{"formula": "triclinic C15H11NO4", "sg": "P-1", "xc": "r2SCAN+rVV10", "H–N nearest-neighbor distance [angstrom]": 1.05, "H–O nearest-neighbor distance [angstrom]": 1.07, "C–H nearest-neighbor distance [angstrom]": 1.08, "C–O nearest-neighbor distance [angstrom]": 1.22, "C–N nearest-neighbor distance [angstrom]": 1.31, "shortest C–C distance [angstrom]": 1.37}